## SiH₃N(CH₃)₂ on Si-terminated NbSi₂(101̄2) with 9.1 Cl atoms per nm² preadsorbed, cell cross-section 1.53 nm^2
rev-vdW-DF2 results
remark: the surface itself rearranges; an adsorbed state may be short-lived; the layer has a lower arrangement that the search missed; the search may have missed a lower arrangement of the layer; may include a further rebuilding of the surface
net charge of the adsorbed species by Bader analysis: 0.04 e
ΔWF on adsorption: -0.17 eV
maximum harmonic vibrational wavenumber of the adsorbate: 3006 1/cm

## the aqueous cleavage of the Si-Si bond of SiH2(SiH3)-SiH3 (a cluster model of silicon) by HF2⁻, 4 further explicit waters, etchant at 1 mol/L, an alternative to the lowest path found, direct path with no adduct
DLPNO-CCSD(T)/CBS//B3LYP-D4 plus ωB97M-V/SMD solvation results
remark: this method missed its lab check
activation free energy at 25 °C (largest rise from the reactants or any earlier minimum): 122.3 kJ mol⁻¹